Computed values

r2SCAN gives Ta substituting for Sr in tetragonal SrHfO3 (space group I4/mcm) (1 in 8) a total spin magnetic moment of the cell of 3.001 Bohr magnetons and a largest local magnetic moment (spin contribution) of 1.850 Bohr magnetons.
HSE06 gives monoclinic Na2SrSeS (space group C2/m) a calculated E_gap of 3.64 eV.
PBEsol predicts that trigonal Sn2FeSr2BaO9 (space group P-3m1) has an enthalpy of formation of -2.20 eV per atom.
HSE06 gives an In substitutional on Cd (In_Cd) (next to 2 S and 2 Se) in orthorhombic ZnCd3S3Se (space group Amm2) (1 in every 12 substituted) a calculated maximum bandgap in the neighbourhood of the Fermi energy of 1.684 eV and a calculated HOMO-LUMO energy gap ΔEHL of 0.000 eV.